{"formula": "sylvanite AgAuTe₄", "xc": "r2SCAN", "width of the hyperbolic range of photon energy [eV]": 0.00, "chroma C*": 5.1, "lightness L*": 80, "redness a*": -3, "yellowness b*": 4, "share of sunlight that a flat surface absorbs [%]": 45}
{"formula": "tetragonal VMo₄Si₃", "sg": "I4/mcm", "xc": "r2SCAN", "width of the hyperbolic range of photon energy [eV]": 0.00, "chroma C*": 2, "lightness L*": 78.5, "redness a*": 2, "yellowness b*": 0.0, "least plasma energy over polarisations [eV]": 2.99}
{"formula": "orthorhombic ScRhP", "sg": "Pnma", "xc": "r2SCAN+rVV10", "width of the hyperbolic range of photon energy [eV]": 0.00, "chroma C*": 4, "lightness L*": 73, "redness a*": 4, "yellowness b*": -2, "least plasma energy over polarisations [eV]": 2.08}
{"formula": "hexagonal Ho₁₀In₃Bi₃", "sg": "P6̄2m", "xc": "r2SCAN+rVV10", "width of the hyperbolic range of photon energy [eV]": 0.00, "chroma C*": 2, "lightness L*": 75, "redness a*": 1, "yellowness b*": 1, "least plasma energy over polarisations [eV]": 1.37}